compound  space group  system  method  remark  cell volume per atom [Å³ per atom]
CoSb₆Te₂  P-62m, hexagonal  under 1 GPa  LDA  -  24.6
ReRu2Si  Fm-3m  -  PBEsol  -  13.5
ordered Mg₀.₅Cd₀.₅S  R-3m, rhombohedral  -  PBE+D4  -  18.7
LaLuO₃  P3m1, trigonal  uniaxially strained by -1.6% along [0001]  PBE+D3(BJ)  -  14.5
Si8C3Ge5  Cm  -1.2% biaxial strain in the (001) plane  PBEsol  -  16.6
ZrNbO₄  C2/m, monoclinic  -  r2SCAN  -  13.4
Sr₂ZrPbO₆  Amm2, orthorhombic  -  r2SCAN+rVV10  -  14.6
Sc2Ti2O7  Fd-3m  -  PBEsol  doubtful  10.6